Computed values

According to Boltzmann equation in PET-MAD, on a structure that the potential relaxed and DFT didn't, As2 Sr1 Th1 [Fd-3m, cubic] (temperature: 300, grain: 50) has an average κL at room temperature (MLIP, BTE) of 3.59 W/(m K), a largest principal value of the lattice thermal conductivity tensor at room temperature (machine learning interatomic potential, phonon BTE) of 3.59 W/(m K), a lattice thermal conductivity along the least conductive direction at room temperature (BTE, machine-learned potential) of 3.59 W/(m K), a ratio of largest to smallest principal lattice thermal conductivity at room temperature from the phonon Boltzmann equation with a machine-learnt potential of 1.00, an average lattice thermal conductivity without isotope scattering at room temperature from the Boltzmann transport equation with a machine-learned interatomic potential of 3.61 W/(m K) and an average phonon broadening relative to mode frequency at room temperature from the BTE with a machine-learning force field of 0.70 %.

At the r²SCAN's bands fitted to HSE06's (with spin-orbit coupling) level, In4 S3 [Cmc21, orthorhombic] (temperature: 600, bands: hse06, carriers: holes, doping: 19) shows a band gap used in the calculation (HSE06 with spin-orbit coupling) of 0.99 eV.

At the Boltzmann equation in PET-MAD, on a structure that the potential relaxed and DFT didn't level, As2 K1 La1 O1 Zn2 [P4/nmm, tetragonal] (temperature: 300) shows a wave-like tunneling fraction of κL at room temperature from the Boltzmann transport equation with a machine learning potential of 4.65 %, a four-phonon scattering fraction for heat-carrying phonons at room temperature (BTE, MLIP) of 7.5 %, a phonon mean free path at 50% cumulative lattice thermal conductivity at room temperature (BTE, machine-learning potential) of 12.9 nm, a lattice thermal conductivity along the a axis at room temperature from the Boltzmann transport equation with a machine learning interatomic potential of 4.42 W/(m K), a lattice contribution to the thermal conductivity along b at room temperature (Boltzmann transport, ML interatomic potential) of 4.42 W/(m K) and a lattice contribution to the c-axis thermal conductivity at room temperature from Boltzmann transport theory with a machine learning potential (MLP) of 0.94 W/(m K).

According to r2SCAN, Hf1 K2 O3 [Cmc21, orthorhombic] has a bulk elastic modulus of 53 GPa.

According to r2SCAN, Dy1 F4 K1 [P4/mmm, tetragonal] has a LTC in the direction of easiest heat flow at room temperature from the phonon Boltzmann equation at the r2SCAN level of 6.49 W/(m K).

As measured, HgTe (zincblende, F-43m) has a bulk modulus of 42.3 GPa. At the r2SCAN level, cinnabar HgTe shows a bulk elastic modulus of 13 GPa.

According to r2SCAN, Ga1 N4 P1 Si1 [Cc, monoclinic] has a formation energy from the elements of -0.82 eV atom⁻¹.

At the Boltzmann equation in PET-OMat, on a structure that the potential relaxed and DFT didn't level, Al2 Mg1 Mn1 O6 [R3, rhombohedral] (temperature: 300) shows an average phonon broadening relative to mode frequency at room temperature from the BTE with a machine-learning force field of 0.91 %, a wave-like tunneling fraction of κL at room temperature from the Boltzmann transport equation with a machine learning potential of 1.99 %, a four-phonon scattering fraction for heat-carrying phonons at room temperature (BTE, MLIP) of 3.0 % and a phonon mean free path at 50% cumulative lattice thermal conductivity at room temperature (BTE, machine-learning potential) of 43.9 nm.